DFT results

With PBE0, we obtain for InAlSb2O8 [C2/c] an enthalpy of formation of -1.83 eV per atom. With r2SCAN+U, we obtain for CaFeO₃ (calcium ferrate(IV)) [R3̄c] an enthalpy of formation of -2.22 eV per atom. Calculations on GeAsSe [Pnna] with r2SCAN+D4 yield an enthalpy of formation of -0.21 eV per atom. Calculations on Pt₃GaTe₂ (platinum gallium telluride) [P6₃/mmc] with r²SCAN yield an enthalpy of formation of -0.35 eV per atom.